Calculated properties

Formula & Space group & System & Method & Remark & Result \\
\hline
diamond cubic Si & Fd-3m & interstitial Hf, net spin 3 μB at charge +1 and 2 μB at charge 0 & DD-r2SCAN + one-dimensional multiphonon theory with HSE06 coupling & the spin is unsure; from an extrapolated curve; other routes probably dominate; such values missed their lab check badly, and real capture can be far faster & electron capture cross section by direct multiphonon emission at 300 K for the defect in charge state +1 9.9e-16 cm² \\
reaction HNO$_3$(g) + e⁻ → NO$_3$⁻(g) + H(g) & - & parent molecule: nitric acid & ωB97M-V//ωB97X-D3(BJ) & not checked against measurements & reaction threshold energy from thermochemistry at 0 K 0.39 eV \\
amorphous In-Ga-Zn-O (In:Ga:Zn = 3:1:2) & - & O atom (bonded to 2 In and 1 Zn at 1.96 to 2.34 Å), defect-free quenched configuration #3 & HSE06 on r2SCAN geometries & such values missed their lab check; a learned potential made the glass; the sign means little, as η is near 1 & NQCC C_Q for ¹⁷O -5.02 MHz \\
gas-phase dissociative ionization e⁻ + Nb(NtBu)(OH)2 → Nb(OH)2 + NtBu⁺ (rearranged) + 2 e⁻ & - & - & ωB97M-V//ωB97X-D3(BJ) & not checked against measurements & reaction threshold energy from thermochemistry at 0 K 11.09 eV \\
clean AlN(10$\bar{1}$0) & - & reacted CF2 (split into CF (on Al and N) and F (on Al)), surface coverage 1.08 nm⁻² & r2SCAN on r2SCAN+rVV10 geometries & other products may be lower & ΔE$_{vac}$ (adsorbate-covered minus adsorbate-free surface) 0.79 eV \\
wurtzite SiC, 180° domain wall, (21$\bar{3}$0) wall plane & - & array of kinks spaced 2.5 cells apart on an IDB*, wall moves as the kinks move, -2% equibiaxial strain in the (0001) plane & PBEsol & not checked against measurements & γ$_{DW}$ 594.6 mJ/m²; energy barrier for domain-wall motion by one step, per unit area 397.9 mJ/m²; polarization change from one side of the DW to the other 400.1 μC cm⁻² \\
clean (110) facet of W & - & tetrakis(dimethylamido)hafnium adsorbed on a full inhibitor layer of 1,3-diisopropylimidazol-2-ylidene (bound by IiPr → C9H15N2* + ½ H2; 1.3 per nm²), less one molecule per cell,, supercell area of 1.48 nm² & rev-vdW-DF2//r2SCAN+rVV10 & not checked against measurements; its electronic state is in doubt & adsorption energy of the intact molecule, negative when bound -2.37 eV \\
cyclo[C(CH(CH3)2)CHCHC(CH3)(O)CHCH] adsorbed on Ru(10-15) & - & - & RPBE//rev-vdW-DF2 & the same calculation in rev-vdW-DF2 missed its lab check & formation energy taking CH$_4$(g), H$_2$O(g) and H$_2$(g) as reference states 10.49 eV \\
pair of neutral Pd and I atoms in vacuum & - & b = 0 trajectory on the lowest electronic state found, as a function of relative translational energy & scalar-relativistic ωB97M-V & not checked against measurements & turning-point distance for a collision energy of 1 eV 1.987 Å; turning-point distance for a collision energy of 3 eV 1.890 Å; turning-point distance for a collision energy of 10 eV 1.709 Å; turning-point distance for a collision energy of 30 eV 1.491 Å; turning-point distance for a collision energy of 100 eV 1.225 Å; turning-point distance for a collision energy of 300 eV 0.982 Å \\
amorphous In-Ga-Zn-O (In:Ga:Zn = 1:2:1) & - & O atom (bonded to 2 In and 2 Ga; to 1 In and 2 Ga without the defect; 3.10 Å from the defect) at an O vacancy holding one H (charge +1; as H on metal; the missing O was bonded to 1 In and 2 Ga; nearest metals Ga at 1.9 Å, In at 2.0 Å, Ga at 2.9 Å, In at 3.1 Å and Zn at 3.3 Å) & LAK on r2SCAN geometries & such values missed their lab check; a learned potential made the glass; includes a lasting rearrangement of the glass & NQCC C_Q for ¹⁷O 2.85 MHz \\
monoclinic HfO$_2$, space group P21/c, with In on 3.12% and Ta on 3.12% of cation sites & - & zero stress, one Hf$_{30}$InTaO$_{64}$ special quasirandom structure (SQS) & HSE06 & not checked against measurements & direction-averaged optical permittivity 4.29 \\
a-InGaZnO$_4$ at a low density of 4.75 g/cm³ & - & O atom (bonded to 2 In and 2 Zn; 3.47 Å from the defect) at an O vacancy (charge +2; the missing O was bonded to 1 In, 1 Ga and 1 Zn; nearest metals Ga at 2.1 Å, In at 2.5 Å, Zn at 2.5 Å, In at 3.3 Å and Ga at 3.4 Å) & r²SCAN & not checked against measurements; a learned potential made the glass; without the cell's charged background, about 0.2 eV higher per unit of positive charge; with the core hole its sign may differ & initial-state O 1s core-level shift (CLS) from the mean O binding energy in the defect-free film 0.09 eV; O 1s binding energy shift in the initial-state approximation, relative to the same atom without the defect 0.28 eV \\
gaseous Co(C7H10N2)2(C8H5F3NO)2 (C7H10N2 has SMILES CN(C)c1ccncc1, C8H5F3NO has SMILES [O-]C(=Cc1ccccn1)C(F)(F)F) & - & from the crystal with space group P-1, 1 formula unit per primitive cell & rev-vdW-DF2 & a free molecule has an imaginary mode & magnitude of the molecular dipole 0.06 D; average Co-O bond distance 2.009 Å; average Co-N bond distance 2.149 Å \\
reaction Ru(chd)(CO)3(g) + SiCl4(g) + H2(g) → RuSi(s) + C6H6(g) + 3 CO(g) + 4 HCl(g) & - & chd: 1,3-cyclohexadiene & ωB97M-V with measured sublimation enthalpies and rev-vdW-DF2's formation energy of the solid & this method missed its lab check & reaction enthalpy at 298 K 2.89 eV \\
wurtzite ZnO & - & C at the O position, neutral defect with 2 unpaired electrons, concentration 1 × 10²⁰ cm⁻³ & HSE06 (partly with r2SCAN force constants) + T-matrix and Boltzmann transport & the same calculation in r2SCAN missed its lab check; leaves out scattering by the defect's spin or reorientation; the change in the bonds probably reaches beyond the atoms calculated; from a small supercell, whose images affect the defect strongly & average phonon-defect scattering rate at 1.5 THz 21 ns⁻¹; average phonon-defect scattering rate at 2 THz 48 ns⁻¹; average phonon-defect scattering rate at 3 THz 37 ns⁻¹; average phonon-defect scattering rate at 4 THz 23 ns⁻¹ \\
single Zr vacancy on Zr$_3$Al(100) (L12 structure, Al/Zr termination) & - & surface reconstructed within the as-cleaved cell, lowest-energy structure found & RPBE & the same calculation in r2SCAN missed its lab check on pure metals' adatoms; uses lower magnetic states in which it wasn't relaxed & energy barrier to migration 1.85 eV; Arrhenius activation energy for diffusion (formation + migration), stoichiometric material at 300 °C 3.22 eV \\
amorphous In-Ga-Zn-O (In:Ga:Zn = 5:1:3) & - & Zn atom (bonded to 3 O; to 4 O without the defect; 1.77 Å from the defect) at an O vacancy (charge 0; the missing O was bonded to 2 In and 2 Zn; nearest metals In at 1.4 Å, Zn at 1.8 Å, Zn at 2.6 Å, In at 2.6 Å and Zn at 3.1 Å) & r²SCAN & such values missed their lab check; a learned potential made the glass & C_Q(⁶⁷Zn) -6.6 MHz; quadrupolar asymmetry parameter η$_Q$ 0.44 \\
CH$_3$CH(CH$_3$)NCHCHNC(CH$_2$)CH$_3$* dissociation into CH$_3$CH(CH$_3$)NCHCHN* and CH$_3$CCH$_2$* on the Ni/Si-terminated NiSi(111) surface & - & - & rev-vdW-DF2 & this method missed its lab check & forward activation barrier from the adsorbed reactant 1.36 eV; E$_a$,app (from the gas-phase reactant) -2.88 eV \\
P adatom on free-standing monolayer 2H-MoTe$_2$ & - & - & HSE06 & such sites, shapes and spins missed their lab check & d$_{min}$(P–Te) in charge state -1 2.28 Å; height of the P atom above the outermost atomic plane (q = -1) 2.22 Å; Bader charge of the P atom in charge state -1 -0.42 e \\
SiCl4 adsorbed on Si-terminated tetragonal MoSi2(112) precovered with 7.3 N per nm² & - & 1.24 nm² cell & RPBE//rev-vdW-DF2 & the same calculation in rev-vdW-DF2 missed its lab check on clean surfaces; the surface itself rearranges; the layer has a lower arrangement that the search missed; may include a further rebuilding of the surface & E$_{ads}$ (negative if bound) 0.27 eV; shift in adsorption energy vs. the clean surface (positive if weaker) 0.04 eV \\
CoSi$_2$ & Fm$\bar{3}$m & unsupported (100) film with a thickness of 0.71 nm, made, 5 atomic planes, Si termination on each side, ordered Cl adsorption on the top surface at 7.1 atoms nm⁻² & RPBE on rescaled r2SCAN geometries & not checked against measurements & adsorption energy per Cl atom relative to ½ Cl$_2$ (negative = bound, no ZPE) -1.79 eV \\
reaction Rh(acac)(CO)2* → Rh(acac)(CO)* + CO* on Rh(111) precovered with 10.2 O per nm² & - & 1.57 nm² cell, acac: acetylacetonate & rev-vdW-DF2 & this method missed its lab check on clean surfaces' barriers; DFT didn't follow the whole path; it binds differently on the clean surface & TS energy shift, covered minus clean surface, gas-referenced 2.27 eV \\
V & Im-3m & H migration by the interstitial mechanism, at the highest saddle for diffusion in three dimensions, H next to 5 V & r²SCAN & run without spin, though r2SCAN would give the crystal moments; rough, from a coarse k-mesh & relaxation volume 2.6 Å3 \\
V4O7 & P-1 & - & rev-vdW-DF2 & open d shells are described poorly without a U & maximum phonon frequency without LO-TO splitting 621 1/cm; zero-point vibrational energy (ZPVE) 0.066 eV/atom; molar vibrational entropy at 298 K (per mole of formula units) 184.9 J/(mol K) \\